- Pm3Yb3TlPbN2 (R-3m): r²SCAN+rVV10 bulk modulus B_0 79 GPa
- MoGeBi (C2/m, no. 12): r²SCAN+rVV10 mass per unit volume 9.74 g/cm³, E_hull (compound itself excluded from the hull) 73 meV atom⁻¹, energy of cohesion 4.25 eV atom⁻¹, total DOS at the Fermi energy 0.36 per eV per atom